Calculated properties

PET-OMat-S (machine-learned potential) run on Ge3Si3N8 (C2), -1.5% uniaxial strain along [001] finished: strain energy E_s = 1.493 meV per atom, applied uniaxial stress (σ > 0 for tension) = -3.019 GPa
PBE run on rhombohedral Sb (R-3m), -2.25% uniaxial strain along [1-100] finished: strain energy E_s = 3.177 meV per atom, applied uniaxial stress (σ > 0 for tension) = -1.351 GPa
SevenNet-0 (machine-learned potential) run on monoclinic NiMo2TiSi4 (Pm), [100] axis strained by -3%, remaining dimensions unchanged (remark: doubtful: it relaxed to a cell whose proportions differ from the given one's by over 8%) finished: strain energy E_s = 10.49 meV per atom, applied uniaxial stress (σ > 0 for tension) = -8.470 GPa
MACE-MPA-0 (machine-learned potential) run on trigonal Zn2HgCdS4 (P3m1), (0001) plane strained biaxially by -1% finished: strain energy E_s = 1.478 meV per atom, mean in-plane stress σ_∥ (positive = tensile) = -1.030 GPa